First-principles data

Q: What does HSE06 give for Ge-site As in argutite (GeO2) (remark: shallow levels aren't counted)?
A: The highest stable charge state q_max is 1 e and the most negative stable charge state is -1 e.

Task: estimate the r2SCAN+rVV10 result for a Sc2 Se4 Sr1(001) slab in Pnma, no. 62 (terminated by Se over Sr, from the bulk band edges).
Answer: electron affinity χ 4.16 eV

Task: estimate the r2SCAN+rVV10 result for ordered TiNBr0.5Cl0.5 in Pmm2, no. 25.
Answer: stacking period per layer in the parent crystal 8.07 Å and shortest interlayer contact distance d_min 3.75 Å

Q: What does r2SCAN with HSE06 band edges give for Li on Zn's site in Mg3ZnS4 in P-43m?
A: The emission FWHM at 300 K for electron capture in charge state 0 is 0.52 eV.

Q: What does r²SCAN give for a random alloy of Lu1.3Sc0.7Si2O7 in C2/m, no. 12?
A: The atomic volume is 12.2 Å^3/atom.

Q: What does r²SCAN give for Cd1 Ge1 O5 Pt1 in C2/c, no. 15?
A: The atomic volume is 12.1 Å^3/atom.

Q: What does r2SCAN with HSE06 band edges give for Ba on the Pt site in Ba2 O6 Pt1 Zr1 in Fm-3m, no. 225 (remark: further charges may be stable)?
A: The unpaired-electron count n_unp at a net charge of -1 is 1 and the unpaired-electron count n_unp at a net charge of -2 is 0.00.

Task: estimate the r²SCAN result for 8H-SiC.
Answer: formation enthalpy -0.30 eV atom⁻¹
Experimentally, SiC (3C, F-43m) has a formation enthalpy of -64 kJ/mol, or -0.332 eV/atom.

Q: What does r2SCAN+rVV10 give for a self-trapped hole in Ge1 S1 in P2_1/m, no. 11 (remark: The perfect crystal gains by a distortion that a defect or a carrier set off in another calculation, so it is probably unstable at 0 K, and these numbers are for the undistorted form; no self-trapped carrier was found)?
A: The trapping energy E_trap is 0.00 eV.

Task: estimate the r2SCAN+rVV10 result for the (001) surface of Sr2SiTe2S2 in P21/m (ending in Sr over Te and 2 S).
Answer: perpendicular relaxation of the outermost strontium atoms away from the slab's central plane -0.39 Å

Q: What does HSE06 give for a La2 N2 Se1(001) slab in C2/c, no. 15 (terminated by a half-occupied layer of Se over La, from the bulk band edges)?
A: The electron affinity χ is 1.38 eV.

Q: What does r²SCAN give for an As2 Ba1 O1 Ti2(100) slab in P4/mmm, no. 123 (terminated by a half-occupied layer of TiAs2 over BaTiO)?
A: The work function φ is 3.89 eV.

Task: estimate the r²SCAN result for the (111) surface of Tb3Tl5 in Cmcm (ending in Tb over Tb and 2 Tl).
Answer: work function φ 3.50 eV

Task: estimate the r2SCAN with HSE06 band edges result for Ho on Zn's site in Zn4Se3S in R3m (site 3a at 0 0 0.74) (remark: 4f levels left out).
Answer: (+/0) CTL above the VBM 2.45 eV and donor ionization energy (+/0) 0.02 eV

Task: estimate the r2SCAN+U result for the (110) surface of Na2VO(P2O7) in P21/c (ending in O over O and O).
Answer: perpendicular relaxation of the outermost oxygen atoms away from the slab's central plane -0.05 Å

Task: estimate the r2SCAN with HSE06 band edges result for P on S's site in AgScS2 in P-3m1.
Answer: acceptor ionization energy (0/-) 0.50 eV and (0/-) CTL below the CBM 1.44 eV

Task: estimate the r²SCAN result for an Al1 Gd2 Ge2(100) slab in C2/c, no. 15 (terminated by a half-occupied layer of Al over Ge).
Answer: perpendicular relaxation of the outermost aluminum atoms away from the slab's central plane -0.41 Å

Q: What does r2SCAN+rVV10 with HSE06 band edges give for a Cu interstitial in Cu1 P1 Se5 Ti1 in P-1, no. 2 (at the chemical potential limit most favorable to the defect)?
A: The E_form (EF at midgap) is 0.48 eV.

Task: estimate the HSE06 result for an As2 Ba1(010) slab in Pc, no. 7 (terminated by a half-occupied layer of Ba over 2 As, Ba and As, from the bulk band edges).
Answer: electron affinity χ 2.38 eV

Q: What does r²SCAN give for the (001) surface of YMgAu4 in C2/m (ending in Mg over Au)?
A: The work function φ is 3.31 eV.

Q: What does HSE06 give for a random alloy of Cu1.75Au0.25O in Pn-3m, no. 224?
A: The bandgap calculated with spin–orbit coupling (SOC) is 1.74 eV, the theoretical bowing constant of the band gap is 0.63 eV and the Eg bowing b including spin-orbit effects is 0.54 eV.

Task: estimate the r2SCAN with HSE06 band edges result for Zn-site Ni in As4 Be1 Ge2 Zn1 in I-42m, no. 121.
Answer: unpaired-electron count n_unp at a net charge of 0 2

Task: estimate the HSE06 result for a Cd1 Sb2(100) slab in Pna2_1, no. 33 (terminated by CdSb over 2 Sb, from the bulk band edges).
Answer: electron affinity χ 3.49 eV

Task: estimate the r2SCAN with HSE06 band edges result for In-site K in Ga1 In1 O4 Zn1 in R3m, no. 160 (at the chemical potential limit most favorable to the defect) (remark: further charges may be stable).
Answer: E_form (EF at midgap) 4.19 eV